PBEsol on r2SCAN+rVV10 geometries predicts that an m-Hf0.5Zr0.5O2 (111) slab in vacuum (P21/c, 5 cation layers) (Hf and Zr ordered on alternate planes, bare slab biaxially strained by -3%) (remark: not checked against measurements) has a surface energy γ (mean of both faces, relative to the equally strained crystal) of 1.25 J/m², a total energy minus that of the strain-free bulk P21/c structure of 425.3 meV per cation, a parent-crystal energy at the film's strain, referenced to the bulk monoclinic P21/c phase at zero strain of 65.9 meV per cation and an absolute vacuum-level difference between the two surfaces of 0.03 eV.

LDA on r2SCAN+rVV10 geometries predicts that an m-HfO2 (001) slab in vacuum (P21/c, 6 cation layers) (pristine surfaces, ε_biaxial = +3%) (remark: not checked against measurements) has a surface energy γ (mean of both faces, relative to the equally strained crystal) of 1.95 J/m², a total energy minus that of the strain-free bulk P21/c structure of 685.5 meV per cation, a parent-crystal energy at the film's strain, referenced to the bulk monoclinic P21/c phase at zero strain of 118.1 meV per cation and an absolute vacuum-level difference between the two surfaces of 0.00 eV.

LDA on r2SCAN+rVV10 geometries predicts that the 10-cation-layer free-standing (110) slab of NaCl-type ZnO (Fm-3m) (clean surface) (remark: not checked against measurements) has a surface energy γ (mean of both faces) of 1.83 J/m², an energy referenced to the bulk hexagonal wurtzite (P63mc) crystal of 509.3 meV per cation, an energy of the crystal that it was cut from relative to the bulk wurtzite (P63mc) phase of 216.6 meV per cation and an absolute vacuum-level difference between the two surfaces of 0.00 eV.

r2SCAN on r2SCAN+rVV10 geometries predicts that a free-standing (-111) film of 5 cation layers cut from monoclinic (P21/c) ZrO2 (bare) (remark: not checked against measurements) has a surface energy γ (mean of both faces) of 1.14 J/m², an energy difference E − E_m (m: bulk monoclinic P21/c phase) of 315.8 meV per cation and an absolute vacuum-level difference between the two surfaces of 0.00 eV.

PBEsol on r2SCAN+rVV10 geometries predicts that an unsupported (11-20) slab of corundum-type α-Ga2O3 (space group R-3c) containing 4 cation layers (bare slab, Miller indices for a 5.0 × 5.0 × 13.4 Å cell) (remark: not checked against measurements; it may have no barrier to the lower form; only metastable) has a surface energy γ (mean of both faces) of 1.49 J/m², an energy relative to the bulk β (C2/m) phase of 474.4 meV per cation and an absolute vacuum-level difference between the two surfaces of 0.28 eV.

rev-vdW-DF2 gives the (131) surface of ScSi (Cmcm) (outer planes as cut: Si2/Sc/Sc/Si2 at depths of 0.0/0.4/1.7/2.1 Å, axes: 4.0 × 9.9 × 3.7 Å) (remark: not checked against measurements) a surface energy γ (at mid-range chemical potentials) of 1.98 J/m², a surface energy γ (Si-poor limit) of 2.23 J/m² and a surface energy γ (Si-rich limit) of 1.72 J/m².

r2SCAN+rVV10 gives a freestanding (001)-oriented rutile GeO2 (P42/mnm) film 9 cation layers thick (clean surface) (remark: not checked against measurements) a surface energy γ (mean of both faces) of 2.58 J/m², an energy relative to bulk rutile (P42/mnm) of 694.6 meV per cation and an absolute vacuum-level difference between the two surfaces of 0.00 eV.

r2SCAN on r2SCAN+rVV10 geometries gives a (11-20)-cut slab of B4 (wurtzite, P63mc) AlN with 16 cationic layers and vacuum on both sides (clean surface) (remark: not checked against measurements) a surface energy γ (mean of both faces) of 2.54 J/m², an energy referenced to the bulk hexagonal wurtzite (P63mc) crystal of 264.6 meV per cation and an absolute vacuum-level difference between the two surfaces of 0.00 eV.

RPBE//rev-vdW-DF2 gives the (100) surface of Ni2Si (Pnma) (outer planes as cut: Ni/Si/Si/Ni at depths of 0.0/0.2/0.6/0.8 Å, axes: 5.0 × 3.7 × 7.0 Å) (remark: not checked against measurements) a surface energy γ (at mid-range chemical potentials) of 1.64 J/m².

rev-vdW-DF2 gives the (111) surface of CuAl (No. 12) (outer planes as cut: Cu2/Al/Al/Cu at depths of 0.0/0.3/0.4/1.1 Å, axes: 12.1 × 4.1 × 6.9 Å) (remark: not checked against measurements) a surface energy γ (at mid-range chemical potentials) of 1.79 J/m², a surface energy γ (Al-poor limit) of 1.76 J/m² and a surface energy γ (Al-rich limit) of 1.82 J/m².

rev-vdW-DF2 predicts that the (101) surface of vanadium trialuminide (VAl3) (No. 139) (outer planes as cut: V/Al/Al/Al at depths of 0.0/0.9/1.7/2.6 Å, axes: 3.8 × 3.8 × 8.3 Å) (remark: not checked against measurements) has a surface energy γ (at mid-range chemical potentials) of 2.98 J/m², a surface energy γ (Al-poor limit) of 2.73 J/m² and a surface energy γ (Al-rich limit) of 3.22 J/m².

rev-vdW-DF2 predicts that the (011) surface of rhodium silicide (RhSi) (No. 62) (outer planes as cut: Si2/Si2/Rh2/Rh2 at depths of 0.0/1.1/1.8/2.1 Å, axes: 5.6 × 3.1 × 6.4 Å) (remark: not checked against measurements) has a surface energy γ (at mid-range chemical potentials) of 2.03 J/m², a surface energy γ (Si-poor limit) of 2.43 J/m² and a surface energy γ (Si-rich limit) of 1.62 J/m².